## La-Co-Cu compound LaCo3Cu2 (P6/mmm)
r2SCAN results
mean Bader charge on lanthanum atoms: 1.41 e
mean Bader charge on cobalt atoms: -0.23 e
mean Bader charge on copper atoms: -0.37 e

## PaMnFeP2 (protactinium manganese iron phosphide) (I-4m2)
r2SCAN results
mean Bader charge on protactinium atoms: 1.71 e
mean Bader charge on manganese atoms: 0.22 e
mean Bader charge on iron atoms: -0.02 e
mean Bader charge on phosphorus atoms: -0.95 e

## Ti-V-W compound Ti2V5W5 (P3m1)
r2SCAN results
mean Bader charge on titanium atoms: 1.15 e
mean Bader charge on vanadium atoms: 0.57 e
mean Bader charge on tungsten atoms: -1.03 e

## La-Y-Bi compound La3YBi3 (P2_13)
r2SCAN+rVV10 results
mean Bader charge on lanthanum atoms: 1.26 e
mean Bader charge on yttrium atoms: 1.47 e
mean Bader charge on bismuth atoms: -1.75 e

## LiZrSe2 (lithium zirconium selenide) (P-3m1)
r2SCAN results
mean Bader charge on lithium atoms: 0.89 e
mean Bader charge on zirconium atoms: 1.80 e
mean Bader charge on selenium atoms: -1.35 e

## Pd-Ag-Ga compound Pd5AgGa (P4/mmm)
r2SCAN results
mean Bader charge on palladium atoms: -0.17 e
mean Bader charge on silver atoms: 0.15 e
mean Bader charge on gallium atoms: 0.71 e

## Pr-Ni-In compound Pr4Ni7In8 (Cmmm)
r2SCAN results
mean Bader charge on praseodymium atoms: 1.44 e
mean Bader charge on nickel atoms: -0.62 e
mean Bader charge on indium atoms: -0.18 e

## Sr3Pd2Sb4 (C2/m)
r2SCAN+rVV10 results
mean Bader charge on strontium atoms: 1.37 e
mean Bader charge on palladium atoms: -0.61 e
mean Bader charge on antimony atoms: -0.72 e

## NaBaTaS4 (sodium barium tantalum sulfide) (P2_1/c)
r2SCAN+rVV10 results
mean Bader charge on sodium atoms: 0.88 e
mean Bader charge on barium atoms: 1.52 e
mean Bader charge on tantalum atoms: 2.06 e
mean Bader charge on sulfur atoms: -1.12 e

## Hf3Cu2Au (P4mm)
r2SCAN results
mean Bader charge on hafnium atoms: 1.07 e
mean Bader charge on copper atoms: -0.86 e
mean Bader charge on gold atoms: -1.22 e

## PdPtF6 (palladium platinum fluoride) (P2_1/c)
r2SCAN results
mean Bader charge on palladium atoms: 1.41 e
mean Bader charge on platinum atoms: 2.05 e
mean Bader charge on fluorine atoms: -0.58 e

## CeCdBr6 (cerium cadmium bromide) (C2/m)
r2SCAN+rVV10 results
mean Bader charge on cerium atoms: 2.05 e
mean Bader charge on cadmium atoms: 1.10 e
mean Bader charge on bromine atoms: -0.52 e